DFT results

We ran PBE on the (001) face of Mo2 Si6 W1 (C222, #21) (19.7 Å film) and found that its work function is 4.32 eV. We ran RPBE on LuYIr6C4 (P6/mmm) and found that its energy of formation is 0.10 eV per atom.